Calculated properties

- Mg₂FeV₄O₂(PO₄)₄(OH)₂ [P1̄]: r2SCAN+U mass density 3.53 g cm⁻³, decomposition energy ΔE_d (compound minus competing phases) 5 meV atom⁻¹